DFT results

- Ta2Se in P4/nmm: SevenNet-l3i5 (machine-learned potential) (remark: doubtful: it includes the strain energy of another functional's geometry) enthalpy of formation -0.43 eV atom⁻¹
- PdRuGeSi in #31: LAK (remark: doubtful: it includes the strain energy of another functional's geometry) enthalpy of formation -0.39 eV atom⁻¹
- Cu<sub>2</sub>PdNi<sub>5</sub>Mg<sub>8</sub> in #10: r²SCAN enthalpy of formation -0.14 eV atom⁻¹
- Ga3AlBAs5 in Imm2: PBEsol enthalpy of formation -0.16 eV atom⁻¹
- In<sub>6</sub>Cu<sub>4</sub>IrCo in #12: PET-OMat-S (machine-learned potential) enthalpy of formation 0.09 eV atom⁻¹
- Cd<sub>3</sub>Be<sub>2</sub>SSe<sub>4</sub> in #44: PBEsol enthalpy of formation -0.62 eV atom⁻¹
- Pd2CoCuIn8 in I4/mmm: HSE06 enthalpy of formation -0.23 eV atom⁻¹
- AlGa<sub>6</sub>Mg in #123: PBEsol enthalpy of formation -0.03 eV atom⁻¹
- Ni<sub>3</sub>Rh<sub>2</sub> in #71: r²SCAN enthalpy of formation 0.02 eV atom⁻¹
- SnNi<sub>2</sub>Y<sub>2</sub> in #71: r²SCAN enthalpy of formation -0.60 eV atom⁻¹
- CaLaSi2 in Cmcm: r²SCAN enthalpy of formation -0.69 eV atom⁻¹
- BiScSe<sub>3</sub> in #11: PBEsol enthalpy of formation -1.02 eV atom⁻¹
- Hg<sub>2</sub>CdS<sub>3</sub> in #9: MACE-MPA-0+D3(BJ) (machine-learned potential) enthalpy of formation -0.36 eV atom⁻¹
- AlGa<sub>4</sub>InSc<sub>2</sub>As<sub>8</sub> in #6: LDA (remark: doubtful: it includes the strain energy of another functional's geometry) enthalpy of formation -0.38 eV atom⁻¹
- Sn<sub>4</sub>Al<sub>4</sub>Au<sub>8</sub>Sr<sub>3</sub>Ba in #107: PBEsol enthalpy of formation -0.64 eV atom⁻¹
- Nb4MoW3B4 in Cm: PBEsol enthalpy of formation -0.56 eV atom⁻¹
- In5GaP6 in C2: LDA (remark: doubtful: it includes the strain energy of another functional's geometry) enthalpy of formation -0.23 eV atom⁻¹
- Sn<sub>2</sub>PbCaO<sub>6</sub> in #38: LDA (remark: doubtful: it includes the strain energy of another functional's geometry) enthalpy of formation -1.95 eV atom⁻¹
- AlCu<sub>2</sub>Ti in #194: PBEsol enthalpy of formation -0.28 eV atom⁻¹
- Ti2TaSi6 in C222: HSE06 enthalpy of formation -0.58 eV atom⁻¹
- IrPtSi in F-43m: r²SCAN enthalpy of formation -0.73 eV atom⁻¹
- In<sub>4</sub>Zn<sub>2</sub>SeS<sub>7</sub> in #6: r2SCAN+D3(BJ) (remark: doubtful: it includes the strain energy of another functional's geometry) enthalpy of formation -0.79 eV atom⁻¹
- Zn<sub>2</sub>BaAsSb in #129: r²SCAN enthalpy of formation -0.63 eV atom⁻¹
- Al<sub>2</sub>Zr<sub>6</sub>P in #189: MACE-MPA-0 (machine-learned potential) enthalpy of formation -0.62 eV atom⁻¹
- ordered SrSe<sub>0.8</sub>Te<sub>0.2</sub> in #87: r2SCAN+D3(BJ) enthalpy of formation -2.32 eV atom⁻¹
- Sn<sub>2</sub>Co<sub>4</sub>YGe<sub>4</sub> in #121: LDA (remark: doubtful: it includes the strain energy of another functional's geometry) enthalpy of formation -0.40 eV atom⁻¹
- ZrHf<sub>2</sub>C<sub>2</sub>N in #156: LDA (remark: doubtful: it includes the strain energy of another functional's geometry) enthalpy of formation -1.54 eV atom⁻¹
- NbTa<sub>4</sub>Te<sub>4</sub> in #87: HSE06 enthalpy of formation -0.29 eV atom⁻¹
- Au<sub>2</sub>Ba in #141: PET-OMat-S (machine-learned potential) enthalpy of formation -0.73 eV atom⁻¹
- ordered YGa<sub>0.2</sub>Al<sub>0.8</sub> in #123: HSE06 (remark: doubtful: it includes the strain energy of another functional's geometry) enthalpy of formation -0.52 eV atom⁻¹
- Mo5Al3 in I4/mcm: PET-MAD-S 1.6 (machine-learned potential) enthalpy of formation -0.17 eV atom⁻¹
- Ir<sub>4</sub>Mn in #87: HSE06 (remark: not the ground state; doubtful: it includes the strain energy of another functional's geometry) enthalpy of formation -0.15 eV atom⁻¹